When PtPdAuIn (space group Pmm2) is calculated with PET-MAD-S 1.6 (machine-learned potential), the mean atomic volume is 17 Å³/atom.
When rock-salt indium mononitride (110) (space group Fm-3m) (thickness t = 8.2 Å) is calculated with PET-MAD-S 1.6 (machine-learned potential), the surface formation energy is 1.8 J/m^2.
We ran PBE0@PBE on ordered Ga0.5Al0.5Sb (11-20) (space group R3m) (thickness t = 8.8 Å) and found that its calculated E_gap is 1.9 eV.
When Sn4Si4C5Ge3 (space group Pm) is calculated with DFT-LDA, the near-Fermi-level density of states (DOS, window half-width ≈ 0.4 eV) is 0.149 states/eV per atom.